Simulation summary

When CC(O)O on Ru(10-15) is calculated with RPBE//rev-vdW-DF2 (remark: the same calculation in rev-vdW-DF2 missed its lab check), the formation energy (gas-phase references: CH4, H2O, H2) is 3.02 eV.

We ran optB88-vdW//rev-vdW-DF2 on the surface step N2H4* + F* → NH2NH* + HF* on the (211) face of iridium (remark: not checked against measurements) and found that its energy of reaction with all species adsorbed separately is 0.37 eV.

We ran hybrid DFT (HSE06) on a Se–O defect pair (Se_{Si}–O_{i}) in c-silicon (spin-polarized, total moment 1 μB at charge state +1 and 0 μB at charge state 0) and found that its trap level Et − Ev (1+/0) is 0.96 eV and its trap depth Ec − Et (1+/0) is 0.18 eV.

We ran scalar-relativistic ωB97M-V on an isolated neutral H–S atom pair (lowest-energy state found, with respect to the isolated atoms) (remark: not checked against measurements) and found that its E_int at R = 0.6 Å is 33.38 eV, its E_int at R = 0.7 Å is 17.36 eV, its E_int at R = 0.8 Å is 7.861 eV, its E_int at R = 0.9 Å is 2.289 eV, its E_int at R = 1 Å is -0.907 eV and its E_int at R = 1.1 Å is -2.653 eV.